Compound; Symmetry; Functional; Elastic constant (C44) [GPa]; Elastic constant (C55) [GPa]; Elastic constant (C66) [GPa]; Elastic constant (C15) [GPa]; Elastic constant (C25) [GPa]; Elastic constant (C35) [GPa]
BaGeO₃; C2/c; r2SCAN meta-GGA; 45.2; 24.4; 25.4; -3.8; -4.1; 18.1